compound & space group & case & functional & remark & result \\
\hline
baddeleyite-type hafnium dioxide & - & N–Y complex (N$_\text{O}$–Y$_\text{Hf}$), defect charge -1, S = 1/2, O position (4 × Hf, d$_{avg}$ = 2.20 Å), ~C1 point symmetry & HSE06 & this charge is never the stable one & total net spin on hafnium atoms -0.01 electrons; total net spin on nitrogen atoms 0.82 electrons; total net spin on oxygen atoms 0.16 electrons; total net spin on yttrium atoms 0.03 electrons \\
HfSiO4 & I41/amd & Ti on Hf's site next to a vacancy of Si, charge -3, spin 1/2, about Cs symmetry & r²SCAN on HSE06 geometries & - & total net spin on hafnium atoms -0.01 electrons; total net spin on oxygen atoms 1.00 electrons; total net spin on silicon atoms 0.01 electrons; total net spin on titanium atoms 0.00 electrons \\